First-principles data

At the ωB97M-V//ωB97X-D3(BJ) level, gaseous Fe(CO)3(py) (name: tricarbonyl(pyridine)iron) shows a spin multiplicity of the lowest electronic state of 3.
According to ωB97M-V//ωB97X-D3(BJ), gaseous Ni(NH2)Cl has a spin multiplicity M of the ground electronic state of 3.
According to ωB97M-V//ωB97X-D3(BJ), gaseous WH2Cl3 (remark: a structure keeps a stray imaginary mode) has a spin multiplicity M of the ground electronic state of 2.
At the ωB97M-V//ωB97X-D3(BJ) level, gaseous Sc(CH3C(O)CHC(CH2)O)(acac)2 (acac: acetylacetonate) shows a spin multiplicity M of the ground electronic state of 2.
At the ωB97M-V//ωB97X-D3(BJ) level, gaseous Mn(SiH3)(CO)4⁻ (anion of: tetracarbonyl(silyl)manganese) shows a spin multiplicity of the lowest electronic state of 2.
According to ωB97M-V//ωB97X-D3(BJ), gaseous Ni(CH3CH2O)Cl has a spin multiplicity M of the ground electronic state of 3.
According to ωB97M-V//ωB97X-D3(BJ), gaseous Ru(NH2)2Cl4 (remark: spin-contaminated; a species has a lower, rearranged form) has a spin multiplicity M of the ground electronic state of 3.
According to ωB97M-V//ωB97X-D3(BJ), gaseous Ni(CH3O)(dmap) (dmap: 1-dimethylamino-2-propoxide) has a spin multiplicity M of the ground electronic state of 3.
At the ωB97M-V//ωB97X-D3(BJ) level, gaseous CoHBr(CO)3 shows a spin multiplicity M of the ground electronic state of 2.
According to ωB97M-V//ωB97X-D3(BJ), gaseous W(CO)4(py)⁻ (anion of: tetracarbonyl(pyridine)tungsten) has a spin multiplicity of the lowest electronic state of 2.
According to ωB97M-V//ωB97X-D3(BJ), gaseous Co(HCOO)Cl has a spin multiplicity M of the ground electronic state of 4.
According to ωB97M-V//ωB97X-D3(BJ), gaseous Pd(OH)(hfac)⁻ (anion of: (hexafluoroacetylacetonato)(hydroxo)palladium) has a spin multiplicity of the lowest electronic state of 2.